First-principles data

YFe₂GeP (space group #107), neutral point defect Va_Y, supercell size: 25 atoms, reference: pure elements; LAK (remark: doubtful: it includes the strain energy of another functional's geometry); E_f 4.07 eV
Cs₂AgCl₇ (space group #139), (010) surface, 15.1 Å thick layer; r2SCAN+D4; specific surface energy 0.17 J m-2
NbTeI₃ (space group #13), nanosheet, 1-layer-thick film; r2SCAN+D3(BJ); cleavage energy Ecl 0.25 J m-2
TiNbSi (space group #189); hybrid DFT (HSE06); electronic density of states near the Fermi level (within about 0.2 eV) 0.442 states/eV per atom
Ga₁₅SeN₁₆ (space group #160); DFT (LDA); max. atomic spin moment ms 0.444 μ_B
alpha-Ga2O3 (space group R-3c), As substituting for O, 1 in 24; DD-RSH-CAM; theoretical widest DOS gap near the Fermi level EF 2.605 eV; theoretical electronic gap between occupied and empty levels 2.605 eV; net spin magnetization integrated over the cell 1 μ_B; max. atomic spin moment ms 0.340 μ_B [measured: undoped Ga2O3 (α, corundum, R-3c): band gap = 5.1 eV]
CoPt₂Pd (space group #166), (112̄0) surface, 5.4 Å thick layer; hybrid DFT (HSE06); net spin moment 0.90 μB per atom
Y₂Pt (space group #62), (001) surface, 4.4 Å thick layer; r2SCAN+D3(BJ)-ATM; electron work function 2.56 eV